Calculated properties

Crystal  Symmetry  System  Functional  Remark  γ<sub>surf</sub> [J/m2]
CdTe<sub>3</sub>  P-3m1, #164  (01-12)-oriented surface  r2SCAN+D4  perhaps lowered by a distortion  0.04
Pt5Ge  P-3m1  (10-10) surface  r2SCAN+rVV10  -  1.94
CoFeN<sub>2</sub>  P-4m2, #115  (100)-oriented surface  r2SCAN meta-GGA  -  1.43
Cs<sub>3</sub>Sc<sub>8</sub>S<sub>12</sub>  P2/m, #10  (001)-oriented surface  r2SCAN+rVV10  -  0.42
Cs8PdI6  I4/mmm  (101) surface  r2SCAN+rVV10  -  0.23
ThMo<sub>6</sub>Se<sub>8</sub>  R-3, #148  (11-20)-oriented surface  r2SCAN meta-GGA  -  0.55
HfMo<sub>7</sub>  C2/m, #12  (20-1)-oriented surface  r2SCAN meta-GGA  -  3.00
Rb<sub>2</sub>K<sub>2</sub>OCl<sub>2</sub>  I4/mmm, #139  (100)-oriented surface  r2SCAN+rVV10  -  0.27
SrCu6HgIn6O14  R-3  (12-32) surface  r2SCAN meta-GGA  -  0.70
Be<sub>12</sub>GeSi<sub>8</sub>B<sub>3</sub>C<sub>9</sub>N<sub>3</sub>  P6<sub>3</sub>cm, #185  (0001)-oriented surface  r2SCAN meta-GGA  -  1.45
KCuIn<sub>2</sub>S<sub>4</sub>  R3m, #160  (10-14)-oriented surface  r2SCAN+rVV10  -  0.42
CuBe<sub>2</sub>GaSe<sub>4</sub>  I-42m, #121  (102)-oriented surface  r2SCAN meta-GGA  -  0.48
CsTh2P3  P-3m1  (0001) surface  r2SCAN meta-GGA  -  0.40
CuGaTeSe  I212121  (302) surface  r2SCAN+rVV10  -  0.56
K3Zn3As2P  Cmcm  (111) surface  r2SCAN meta-GGA  -  0.50
MgCu<sub>2</sub>Si<sub>2</sub>  I4/mmm, #139  (116)-oriented surface  DFT (PBEsol)  -  1.18
Cu<sub>2</sub>HgSiTeS<sub>3</sub>  Cm, #8  (110)-oriented surface  r2SCAN meta-GGA  -  0.33
AgSe  Cmcm  (132) surface  r2SCAN meta-GGA  perhaps lowered by a distortion  0.26
La<sub>2</sub>Ni<sub>2</sub>Se  Cmmm, #65  (010)-oriented surface, ISPIN = 1  r2SCAN meta-GGA  -  0.32
Cd<sub>2</sub>Al<sub>2</sub>O<sub>5</sub>  Ima2, #46  (301)-oriented surface  r2SCAN meta-GGA  may be polar  1.32
Mg4ZrN4  P-1  (010) surface  r2SCAN meta-GGA  -  1.46
Hf<sub>2</sub>NbSi<sub>2</sub>  P4/mbm, #127  (310)-oriented surface  r2SCAN meta-GGA  -  2.52
BeAl<sub>2</sub>Si<sub>2</sub>O<sub>8</sub>  I4<sub>1</sub>/acd, #142  (100)-oriented surface  r2SCAN meta-GGA  -  1.70
HfV<sub>11</sub>O<sub>18</sub>  P1, #1  (101)-oriented surface  r2SCAN meta-GGA  -  1.41
ordered Mg<sub>0.75</sub>Zn<sub>0.25</sub>O  Pm-3m, #221  (210)-oriented surface  r2SCAN meta-GGA  -  1.68
ScNb<sub>2</sub>Tc<sub>2</sub>  I4/mmm, #139  (107)-oriented surface  r2SCAN meta-GGA  -  2.46
TiMnCo  Imma, #74  (010)-oriented surface  r2SCAN meta-GGA  -  2.28
K<sub>2</sub>Sr<sub>14</sub>Ge<sub>3</sub>Te<sub>9</sub>  R3, #146  (10-14)-oriented surface  r2SCAN+rVV10  may be polar  0.65
CuZn<sub>2</sub>GaTe<sub>4</sub>  Pmn2<sub>1</sub>, #31  (110)-oriented surface  r2SCAN meta-GGA  -  0.26
KTlGa<sub>2</sub>S<sub>4</sub>  C2/c, #15  (001)-oriented surface  r2SCAN meta-GGA  -  0.20
Mg<sub>3</sub>GaN  Pm-3m, #221  (100)-oriented surface  r2SCAN+rVV10  -  0.99
Ru<sub>2</sub>PtSn<sub>6</sub>  P-3m1, #164  (10-10)-oriented surface  r2SCAN meta-GGA  -  0.94